{"compound": "Sc2ZnCdSn2", "space_group": "Amm2", "method": "HSEsol", "remark": "doubtful: the cell and its end members may not have kept one structure", "mixing enthalpy with respect to P63/mmc ScZnSn and P63/mmc ScCdSn [meV per atom]": 16.89}